Task: estimate the DFT-r2SCAN result for the V_Al–P complex in OsAl (Pm-3m) (P coordinated by 8 Os and 6 Al).
Answer: closest P-Os contact 2.50 Å, closest P-Al contact 3.08 Å and P–vacancy distance (vacancy on the nearest ideal Al site) 0.00 Å